Task: estimate the DFT (LDA) result for a substitutional selenium impurity at the phosphorus site (site 2 of 3) in Al₄P₃As [R3m] (1 in 12) (remark: doubtful).
Answer: total spin moment ms of the cell 0.173 μ_B and largest on-site spin moment 0.004 μ_B

Q: What does PBE+D3(BJ) give for a substitutional phosphorus impurity at the selenium site (site 3 of 3) in In₂Ga₂Se₃Te [P3m1] (8.33% P) (remark: doubtful)?
A: The total spin moment ms of the cell is 0.170 μ_B and the largest on-site spin moment is 0.026 μ_B.

Q: What does DFT-PBEsol give for a neutral native potassium interstitial in rock-salt muriate of potash (32-atom cell) (remark: doubtful: the moment doesn't fit the electron count, so bands are partly filled on this k-mesh)?
A: The total spin moment ms of the cell is 0.732 μ_B and the largest on-site spin moment is 0.005 μ_B.

Task: estimate the revPBE result for Ga substituting for Si (site 6 of 7) in Ge5Si7 [P3m1] (1 in 21) (remark: doubtful).
Answer: total spin moment ms of the cell 0.000 μ_B and largest on-site spin moment 0.000 μ_B

Q: What does optB88-vdW give for a neutral vacancy on the zinc sublattice in ZnCdTe₂ [I-42d] (32-atom cell) (remark: doubtful)?
A: The total spin moment ms of the cell is 0.159 μ_B and the largest on-site spin moment is 0.030 μ_B.

Q: What does PBEsol+D3(BJ) give for a substitutional fluorine impurity at the oxygen site (site 1 of 2) in dimagnesium silicate [P-3m1] (1 in 24)?
A: The total spin moment ms of the cell is 1 μ_B and the largest on-site spin moment is 0.292 μ_B.

Task: estimate the revPBE+D3 result for a neutral Al vacancy in GaAlO3 [R32] (40-atom cell).
Answer: total spin moment ms of the cell 3 μ_B and largest on-site spin moment 0.243 μ_B

Q: What does DFT-r2SCAN give for a neutral vacancy on the antimony sublattice (next to 4 Ga) in Ga₂AlSb₃ [I-4m2] (under -1% of biaxial strain in the (001) plane, 30-atom cell) (remark: doubtful)?
A: The total spin moment ms of the cell is 0.250 μ_B and the largest on-site spin moment is 0.018 μ_B.